DFT results

MS2 predicts that CrNiAs in No. 25 has a computed band gap E_g of 0.00 eV.

rev-vdW-DF2 gives a two-dimensional structure of carbon a length of lattice vector a of 2.468 Å, an average distance from each atom to its closest neighbor of 1.425 Å and a vertical distance between the top and bottom atoms of 0.000 Å.

DFT (PBE) gives a two-dimensional structure of GST-124 (bilayer, one layer rotated by 180°, Te directly above Te) (remark: doubtful: the gap is so narrow that the bands may be crossed or inverted) a computed band gap E_g of 0.02 eV.

SevenNet-l3i5+D3(BJ) (machine-learned potential) gives RbAgY2F8 in No. 11 (2/2 superlattice) a bulk modulus K of 60 GPa.

DFT (PBEsol) gives a sheet of VS2 (two layers, turned 180°, S over V) a net magnetic moment μ of 0.20 μB/atom.

DFT (PBEsol) predicts that SnGeO4 in P-421m (2 + 2 superlattice) has a volume of 10.8 A^3/atom.

DFT-LDA gives a two-dimensional structure of hafnium(IV) selenide a computed minimum direct band gap of 1.293 eV.

DFT-LDA predicts that a two-dimensional structure of yttrium monochloride (bilayer, 180° twist, Cl on top of Y) has a computed band gap E_g of 0.00 eV.

PBE+D3(BJ) gives a sheet of InGaSe2 (two layers, turned 180°, Se over a hollow) (remark: doubtful) an ionization potential (IP) of 5.33 eV.

PET-OMat-S (machine-learned potential) gives Sn2Pb2S2SeTe in No. 6 (2/2 superlattice) a bulk modulus K of 27 GPa.

AM05 gives Pd3CoSeSTe2 in P3m1 (1 + 1 superlattice) an electronic density of states near the Fermi level (within about 0.4 eV) of 0.661 states/eV per atom.

HSE06 hybrid DFT predicts that a two-dimensional structure of Sb2Se2Te (bilayer, one layer rotated by 180°, Se directly above Se) has an ionization potential (IP) of 5.65 eV.

DFT-LDA predicts that SnPbSi4Ge6 in No. 25 (2/2 superlattice) has a volume of 22.8 A^3/atom.

r2SCAN+rVV10 gives CsVBr3 in No. 194 (remark: not the ground state; doubtful: it includes the strain energy of another functional's geometry) an enthalpy of formation of -1.82 eV atom⁻¹.

DFT (PBEsol) gives HfTiTa2Nb2C6 in No. 156 (2/2 superlattice) an enthalpy of formation of -0.78 eV atom⁻¹.

vdW-DF-C09 gives WVS2Te2 in P3m1 an electronic density of states near the Fermi level (within about 0.4 eV) of 0.362 states/eV per atom, a spin polarisation of the electronic states near the Fermi level of -26.26 % and a largest on-site spin moment of 0.669 Bohr magnetons.